Computed values

According to DFT (LDA), Ga2ScIn3N6 (gallium scandium indium nitride) [C2] has a m_e* of 0.14 m₀.
At the revPBE level, PdIrSi (palladium iridium silicide) [Amm2] shows a density of states within about 0.2 eV of the Fermi energy of 0.434 states/eV per atom.
According to DFT-PBEsol, ordered AlAs0.4Sb0.6 [I-4m2] (+1% equibiaxial strain in (001)) (remark: without LO-TO splitting) has a top zone-centre optical mode of 346 cm⁻¹.
According to HSE06@PBE, ordered Sn0.5Si0.5C [P3m1] (P3m1-type order, 25% pairs of dissimilar atoms) has a calculated band gap E_g of 2.08 eV.